Computed values

According to MACE-MPA-0 (machine-learned potential), a LiTiO2(100) slab in I41/amd (film thickness 6.1 Å) has a γ_surf of 0.72 J/m².

According to PET-OMAD-S+D3(BJ) (machine-learned potential), ordered SnS1.5Te0.5 in P21/m has a ΔHf of -0.44 eV/atom.

At the HSEsol level, a neutral O vacancy (site 1 of 4) in HfTiO4 in C2/m (36-atom cell) shows a theoretical maximum bandgap in the neighbourhood of the Fermi energy of 3.126 eV and a theoretical gap between the highest occupied and lowest unoccupied levels of 1.591 eV. As measured, HfTiO4 (orthorhombic, Pbcn) has an optical gap of 3.42 eV (film, as deposited, indirect allowed transition, XPS Hf:Ti 0.48:0.52, optical absorption).

At the MACE-MPA-0 (machine-learned potential) level, Mg3Zn2HgO6 in C2 shows a K0 of 103 GPa.

At the PBE+D3(BJ) level, Bi2Sb2Se3STe2 in Pm shows a V/N of 28.5 Å3/atom.

According to AM05, Hf2ZrTiN4 in Pmmm (remark: doubtful: it includes the strain energy of another functional's geometry) has a ΔHf of -1.82 eV/atom.

At the WC level, a 2D form of Ge4H (chlorine replacing the outermost hydrogen) shows a valence band maximum below the vacuum level of 5.52 eV.

According to LDA, Ta2W2Mo2As5P in Cm has a mass density of 11.61 g/cm^3, a mean NN distance of 2.514 Å, a lattice constant a of 6.606 Å, a unit cell dimension b of 6.653 Å, a unit cell dimension c of 8.790 Å and a lattice angle β of the conventional cell of 100.8 °.

According to r2SCAN, Hf2SSe2Te in Pm (remark: doubtful) has a D(E) averaged from about 0.2 eV below to about 0.2 eV above EF of 0.046 states/eV per atom.

According to PBE, a (010)-oriented film of Ca2AgSi (~8 Å thick, indexed on the ordered crystal's axes, outermost Ag replaced by Cd) has a mean NN distance of 2.855 Å, a thickness d from the bottommost to the topmost atom of 6.513 Å and a separation between a replacement atom and the closest atom in the rest of the thin film of 2.596 Å.

At the LDA level, NiCu2Li in P4/mmm shows a D(E) averaged from about 0.4 eV below to about 0.4 eV above EF of 0.447 states/eV per atom.

According to PET-OMat-S (machine-learned potential), the (100) surface of Ga4AlP2As3 in I-4m2 (3.9 Å film) has a γ_surf of 0.51 J/m².

At the r2SCAN level, a CaFCl(11-20) slab in P63/mmc (film thickness 7.9 Å) shows a valence band maximum below the vacuum level of 7.35 eV.

According to r2SCAN, Ti_Nb in Zr2TaNbN4 in Pmm2 (substituted fraction x = 1/4) has a D(E) averaged from about 0.4 eV below to about 0.4 eV above EF of 0.348 states/eV per atom.

According to LDA, a GaVC2(11-20) slab in R3m (film thickness 9.8 Å) has a theoretical E_gap of 0.54 eV.

At the PBE level, a GeSi2N4(010) slab in P21/m (film thickness 4.4 Å) (remark: doubtful: it includes the strain energy of another functional's geometry) shows a γ_surf of 2.51 J/m².

According to r2SCAN, In_Ge (site 2 of 3) in ordered Sn0.25Ge0.75 in P-3m1 (substituted fraction x = 1/24) has an energy of substitution of 0.56 eV.

According to r2SCAN, a sheet of MoSSe in P63mc (1 layer) has a hole effective mass (harmonic mean over directions) of 0.657 mₑ.

According to PBEsol, a (0001)-oriented film of silicon nitride (thickness ~7 Å, P replacing the outermost N atoms) has a valence band maximum below the vacuum level of 5.83 eV.

At the PBE+D3(BJ) level, ordered InSe0.5S0.5 in R3m shows a lattice constant a of 3.949 Å, a unit cell dimension c of 24.43 Å, a mass density of 5.144 g/cm^3, a mean NN distance of 2.592 Å and a mean interlayer spacing ⟨d⟩ of 8.145 Å.

According to PBEsol, an AlBN2(010) slab in Cm (film thickness 6.7 Å) has an E_vac − E_CBM of 3.09 eV.

According to PBE0@PBE, Li8BC7 in C2/m (large pair separation) has a theoretical gap between the highest occupied and lowest unoccupied levels of 2.261 eV, a total magnetization of the cell of 2 μ_B and a largest local magnetic moment (spin contribution) of 0.137 μ_B.

At the PET-MAD-S 1.6 (machine-learned potential) level, Sc2AlGaN4 in Cm shows a V/N of 10.1 Å3/atom.

At the HSE06 level, a (110)-oriented film of calcium telluride (thickness ~9 Å, Mg replacing the outermost Ca atoms) shows a theoretical minimum direct energy gap of 1.622 eV.